crystal & symmetry & theory & remark & energy of formation [eV per atom] \\
\hline
cesium rubidium strontium hydride (CsRbSrH4) & Cmcm, No. 63 & r2SCAN & - & -0.40 \\
Pb2Ge3HgTe6 & C2/m & PET-OMAD-S (machine-learned potential) & - & -0.16 \\
YHfTi2N4 & P2/m & optPBE-vdW & doubtful: it includes the strain energy of another functional's geometry & -1.81 \\
Cs4Li2PBi & Amm2 & HSE06 & - & -0.43 \\
V-W compound VW2 & I4/mmm, No. 139 & RPA@PBEsol & doubtful: it includes the strain energy of another functional's geometry & -0.06 \\
iridium nickel aluminum carbide (Ir2Ni4Al2C) & P4/mmm, No. 123 & r2SCAN & - & -0.38 \\
rhodium lead arsenide (Rh2PbAs) & Pmc21, No. 26 & HSE06 & - & -0.47 \\
Pd3TeS3Se2 & P3m1, No. 156 & PET-MAD-S 1.6 (machine-learned potential) & doubtful: it includes the strain energy of another functional's geometry & -0.27 \\
cadmium tin chloride (CdSnCl6) & R-3, No. 148 & MS0 & - & -1.00 \\
Pd3Ag2Sb & Cmmm & HSE06 & doubtful: it includes the strain energy of another functional's geometry & -0.36 \\
Sc5AsSe4 & Immm, No. 71 & vdW-DF3-opt1 & doubtful: it includes the strain energy of another functional's geometry & -1.67 \\
Rh2In2Sn & P-3m1 & r2SCAN & - & -0.48 \\